Formula; Functional; Remark; Result
TiAl(101) on LiYF₄(101); r2SCAN+rVV10 with HSE06 band edges; -; electron barrier 3.21 eV
P-6m2 LiPd(10-11) on P-31m CaSb2O6(11-20); r2SCAN+rVV10; -; "shortest distance across 1.73 Å; interface dipole -2.29 eV"
rhombohedral Al₂O₃(01-12) with a rhombohedral GaBO₃(10-11) overlayer; r2SCAN+rVV10 with HSE06 band edges; -; "valence offset (film less substrate) -0.114 eV; conduction offset (film less substrate) -2.00 eV"
C15 YPt₂(110)/c-BN(110); r2SCAN+rVV10 with HSE06 band edges; this method failed a lab check: a barrier's change between two metals on one substrate; "electron barrier 2.67 eV; hole barrier 3.12 eV"
Sr in Cu; DFT (r2SCAN); -; "slope of the stacking-fault energy -5.46 mJ/m² per at.%; stacking-fault energy of the pure metal 51.1 mJ/m²; volume added per dissolved atom 20.6 Å³"
rock-salt LiF(100) with a cubic CdS(110) overlayer; r2SCAN+rVV10 with HSE06 band edges; -; "valence offset (film less substrate) 3.63 eV; conduction offset (film less substrate) -6.11 eV"
kesterite Cu₂ZnSnS₄(001) grown on cubic LaAlO₃(100); r2SCAN+rVV10; -; "work of separation 1.36 J/m²; shortest distance across 2.08 Å; interface dipole 0.359 eV"
P6222 NbSi2(10-10) on I-42d CuGaSe2(110); r2SCAN+rVV10 with HSE06 band edges; this method failed a lab check: a barrier's change between two metals on one substrate; "electron barrier 0.438 eV; hole barrier 0.926 eV"
R-3m Bi2Se3(0001) on R-3m KDyS2(10-11), fit 2; r2SCAN+rVV10; -; "work of separation 0.219 J/m²; shortest distance across 3.13 Å; interface dipole 0.674 eV"
rhombohedral Al₂O₃(01-12) with a rosiaite-type PbSb₂O₆(11-20) overlayer, coincidence cell 2; r2SCAN+rVV10 with HSE06 band edges; -; "valence offset (film less substrate) 0.935 eV; conduction offset (film less substrate) -4.05 eV"
Im-3m Nb(110) on R-3m GeSb2Te4(0001); r2SCAN+rVV10; -; "shortest distance across 2.74 Å; interface dipole 0.156 eV"
thortveitite-type In₂Si₂O₇(010) with a trigonal HfS₂(0001) overlayer; r2SCAN+rVV10 with HSE06 band edges; -; "valence offset (film less substrate) 0.282 eV; conduction offset (film less substrate) -2.65 eV"
Rh(111) on Sr-terminated SrSnO₃(010); r2SCAN+rVV10; this method failed a lab check: a work of adhesion's change between two substrates; "work of separation 1.03 J/m²; work of adhesion (at most twice the metal's surface energy) 1.03 J/m²; contact angle 128 degrees"
cubic Ge(110) with a palmierite-type Ba₃V₂O₈(01-12) overlayer; r2SCAN+rVV10 with HSE06 band edges; -; "valence offset (film less substrate) -4.31 eV; conduction offset (film less substrate) 0.360 eV"
F-43m GaAs(110) on P3121 Se(10-10); r2SCAN+rVV10 with HSE06 band edges; -; "valence offset (film less substrate) 0.374 eV; conduction offset (film less substrate) 0.105 eV"
cubic RuAl(110) grown on cubic Y₃Al₅O₁₂(110); r2SCAN+rVV10; -; shortest distance across 1.91 Å
R-3m Ba2NF(10-14) on Pm-3m BaSnO3(100); r2SCAN+rVV10 with HSE06 band edges; -; "valence offset (film less substrate) 2.36 eV; conduction offset (film less substrate) 1.62 eV"
two-layer PdS₂; r2SCAN+rVV10; -; "normal stiffness 80.6 GPa/nm; shear stiffness 23.1 GPa/nm; gap between the layers' outermost nuclei 2.51 Å"
Fm-3m ZrC(100) on F-43m GaN(110); r2SCAN+rVV10 with HSE06 band edges; this method failed a lab check: a barrier's change between two metals on one substrate; "electron barrier 0.871 eV; hole barrier 2.13 eV"
fluorite CaF₂(110) with an α-SrTa₂O₆(100) overlayer; r2SCAN+rVV10 with HSE06 band edges; -; "valence offset (film less substrate) 1.20 eV; conduction offset (film less substrate) -3.49 eV"
hexagonal TaB₂(10-11) grown on hexagonal MnAs(10-11); r2SCAN+rVV10; -; "work of separation 2.08 J/m²; shortest distance across 2.11 Å; contact potential 0.933 eV"
PbO/SnS van der Waals heterostructure; HSE06 with r2SCAN's spin-orbit shift; -; "calculated lower sheet's gap 2.13 eV; calculated upper sheet's gap 3.56 eV"
orthorhombic MgTi₂O₅(001) grown on orthorhombic Al₂TiO₅(010); r2SCAN+rVV10; -; "work of separation 1.52 J/m²; shortest distance across 1.81 Å; interface dipole -2.48 eV"
orthorhombic PtGe(101) grown on hexagonal VB₂(10-11); r2SCAN+rVV10; -; "work of separation 2.53 J/m²; shortest distance across 2.06 Å; contact potential 0.256 eV"